Computed values

diffusion of nickel along the Σ3 (112)[1-10] symmetrical tilt grain boundary in face-centered cubic aluminum; PBEsol (remark: the same calculation in r2SCAN missed its lab check); segregation energy from its most stable site in bulk Al (negative if bound) -0.64 eV